Computed values

According to DFT-PBE, Fe4SrRbAs4 (C2/m) (remark: doubtful: it includes the strain energy of another functional's geometry) has a ΔE_f of -0.4 eV atom⁻¹.

According to PBEsol+D3, CdInAlO4 (R3m) (+1% uniaxial strain along [11-20]) (remark: doubtful: the differences between the cells may be largely numerical noise or rounding) has a m_e* of 0.21 m₀.

At the DFT-PBEsol level, LaPt2GePb (Pmm2) shows a ΔE_f of -0.7 eV atom⁻¹.

At the DFT-PBEsol level, AlBa3As3 (Cmce) (under biaxial strain of +4.5% in the (001) plane) (remark: doubtful) shows a strain energy of 29.50 meV per atom.

At the MACE-MPA-0 (machine-learned potential) level, MoWO6 (P4mm) (+1.6% strain along [100], no Poisson relaxation) (remark: without LO-TO splitting) shows a maximum zone-center phonon frequency (no LO-TO splitting) of 933 cm-1.

According to PET-OMAD-S (machine-learned potential), Li5Cl4Br (I4/mmm) (pressurized to 16 GPa) has a lowest zone-centre optic mode frequency (negative when imaginary) of 62.03 cm-1.

At the DFT-PBEsol level, MoTiN2 (P-3m1) (at the lattice parameters of ZrMoN2) (remark: doubtful) shows a density of states within about 0.2 eV of the Fermi energy of 0.315 states/eV per atom.

At the r2SCAN+rVV10 level, GeSc4Te7 (P-3m1) shows a ΔE_f of -1.2 eV atom⁻¹.

According to DFT-PBEsol, Hf2Zr4Ni3Pt3Ge6 (P-4m2) (+1.5% shear strain between [100] and [001]) has a calculated lowest direct bandgap of 0.428 eV.

According to DFT-PBE, Sn2GeTe3 (P-3m1) (+3.6% [1-100]/[11-20] shear strain) has a strain energy of 4.212 meV per atom and a shear stress τ of 1.199 GPa.

According to Stillinger-Weber (force field), HgZnTe2 (R3m) has an average volume per atom of 31 Å3/atom.

At the MACE-MPA-0 (machine-learned potential) level, Zn3LaSi2 (P6/mmm) (initial structure: P6/mmm) shows a ΔE_f of -0.2 eV atom⁻¹.

At the PBE+U level, Cs4Mn3HgF12 (R-3m) shows an average volume per atom of 19 Å3/atom.

Experimentally, CdTe (phase not stated) has a Debye temperature of 158 K (bulk value). Experimentally, CdTe (zincblende, F-43m) has a Poisson's ratio of 0.41, a longitudinal speed of sound of 3.4 km/s (300 K) and a transverse speed of sound of 1.7 km/s (300 K). According to DFT-PBEsol, wurtzite CdTe has a second-order elastic constant C33 of 71.50 GPa, a second-order elastic constant C44 of 11.80 GPa, a ν_H of 0.352, a polycrystalline longitudinal sound velocity of 3.219 km/s, a transverse acoustic velocity v_T in polycrystalline form of 1.540 km/s and a Debye characteristic temperature from elastic data of 158.8 K.

At the DFT (LDA) level, YLa3O6 (P3m1) shows an average volume per atom of 15 Å3/atom.

According to DFT-PBEsol, a two-dimensional (2D) nanosheet of NbSeTe has a density of states within about 0.2 eV of the Fermi energy of 0.960 states/eV per atom.